Compound	System	Theory	Remark	Spin-up specific resistance [fΩ m²]	Specific resistance, ↓ spin channel only [fΩ m²]
Mn solute at the Σ19(331)[1-10] STGB in fcc Cu	substituting for Cu, 0.9 solute atoms per nm²	LDA + Landauer transport	the same calculation in r2SCAN missed its lab check on pure metals' clean boundaries; the functionals differ widely on the added resistance; what a magnetic solute adds depends strongly on the functional; may not be converged	0.494	0.660
manganese substituted for silicon at the (101) twin boundary in MnP-structured NiSi	0.99 solute atoms per nm²	PBEsol + Landauer transport	the same calculation in r2SCAN missed its lab check on pure metals' clean boundaries; a lower structure may exist; what a magnetic solute adds depends strongly on the functional; may not be converged	4.02	4.15
Co-decorated Σ9 (221)[1-10] symmetric tilt grain boundary in fcc Rh	substituting for Rh, 2.31 solute atoms per nm²	r2SCAN + Landauer transport	this method missed its lab check on pure metals' clean boundaries; the functionals differ widely on the added resistance; what a magnetic solute adds depends strongly on the functional; may not be converged	0.890	0.887
NiAl (CsCl-type) Σ9[1-10](221) STGB with Co on Ni sites	4.06 solute atoms per nm²	r2SCAN + Landauer transport	this method missed its lab check on pure metals' clean boundaries; a lower structure may exist; the solute hardly binds there; the solute's site lies off the boundary plane; what a magnetic solute adds depends strongly on the functional; the functionals differ on the solute's moment; may not be converged	2.18	2.49
Σ5 (001) twist bicrystal of bcc Mo with Mn at the interface	substituting for Mo, 2.01 solute atoms per nm²	LDA + Landauer transport	the same calculation in r2SCAN missed its lab check on pure metals' clean boundaries; what a magnetic solute adds depends strongly on the functional; the functionals differ on the solute's moment; may not be converged; its magnetic state is unsure	2.12	2.12